{"formula": "perovskite-phase SrZrO3 with Zn occupying 1 of the Sr sites in 8 formula units", "case": "zero stress, Pm", "xc": "DD-PBE0 on r2SCAN+rVV10 geometries", "remark": "not checked against measurements", "calculated electronic band gap [eV]": 5.77}